DFT results

Calculations on tetragonal Cl1 Cs4 F2 I1 (No. 127) with DFT-LDA (remark: doubtful: it includes the strain energy of another functional's geometry) yield a relative energy vs. P4/m ordering of 13.61 meV/atom.